First-principles data

formula	system	functional	remark	result
reaction Ni(CH3CH(CH3)NC(CH3)NC(CH3)CH3)* → Ni* + CH3CH(CH3)NC(CH3)NC(CH3)CH3* on Ni-terminated δ-Ni2Si(100) (axes b < a < c)	-	r2SCAN+rVV10//rev-vdW-DF2	the same calculation in rev-vdW-DF2 missed its lab check	energy barrier for the surface reaction from the adsorbed initial state 0.33 eV
elementary step CO2* → CO* + O* on O-covered Rh(111) with 9.9 preadsorbed O atoms per nm²	surface cell area 1.01 nm²	r2SCAN+rVV10//rev-vdW-DF2	the same calculation in rev-vdW-DF2 missed its lab check on clean surfaces' barriers; the layer rearranges into a higher form than its reference, and a lower one may exist; the search may have missed a lower arrangement of the layer; the slab's lower magnetic state isn't used	energy barrier for the surface reaction from the adsorbed initial state 2.29 eV; activation energy of the reverse reaction from the separately adsorbed products 1.13 eV; transition-state energy relative to the gas-phase reactant 1.98 eV; ΔETS relative to the clean surface (gas-phase reference for both) 1.84 eV
the reaction chain-C6* → CCCC* + C2* on Mo(110)	chain-C6: a chain of bare carbon atoms	RPBE//rev-vdW-DF2	-	energy barrier for the surface reaction from the adsorbed initial state 0.64 eV
CHCC(C)CC(a) → CCCC(a) + CHC(a) on the ruthenium (10-11) surface	-	r2SCAN+rVV10//rev-vdW-DF2	the same calculation in rev-vdW-DF2 missed its lab check	energy barrier for the surface reaction from the adsorbed initial state 1.00 eV